Simulation summary

Formula, Symmetry, Case, Functional, Remark, Result
NaLa2TlSe4, P2/m, -, r2SCAN, -, formation energy per atom -1.84 eV per atom
RbKAu₂S₂, Amm2, "silver atom occupying a gold lattice site (Ag(Au)), 25% Ag", HSE06, -, computed width of the largest electronic gap close to E_F 2.933 eV; computed E_gap (HOMO-LUMO) 2.933 eV
Zn₂SnSiN₄, Pmn2₁, -, r2SCAN, -, formation energy per atom -0.51 eV per atom
Ti₂CO (1 1 0) surface, I4₁/amd, 6.0 Å film, SCAN+rVV10, -, work function φ 3.37 eV
InSbSe3, P3m1, -, PET-MAD-S 1.6+D3(BJ) (machine-learned potential), -, average volume per atom 26.2 A^3/atom
CaYNi₂As₂, P6₃/mmc, "zinc atom occupying a nickel lattice site (Zn(Ni)), 1 in 12", PBEsol, -, substitution energy E_sub 0.41 eV
LaFeAl4, Pmma, "(001) surface, 6.9 Å film", r2SCAN, -, work function φ 2.99 eV
BaCaCdPAs, Cmc21, "(110) surface, 12.7 Å film", HSE06, doubtful: it includes the strain energy of another functional's geometry, specific surface energy 0.87 J/m²
Na₄TiO₄, P1̄, -, HSE06, -, computed width of the largest electronic gap close to E_F 4.952 eV; computed E_gap (HOMO-LUMO) 4.952 eV
NbW₄Mo, Amm2, -, r2SCAN, -, average DOS within approximately ±0.2 eV of the Fermi level 0.399 states/eV per atom
CaTiIr2Ge, I-4m2, "(100) surface, 6.0 Å film", r2SCAN+D3(BJ)+SOC, -, average DOS within approximately ±0.2 eV of the Fermi level 0.526 states/eV per atom
Rb3RhF6, P-1, "neutral Rb vacancy (6-fold site), 30-atom cell", HSE06, -, computed width of the largest electronic gap close to E_F 3.678 eV; computed E_gap (HOMO-LUMO) 0.032 eV; net spin magnetic moment per cell 1 μ_B; largest single-site spin moment (m_max) 0.304 μ_B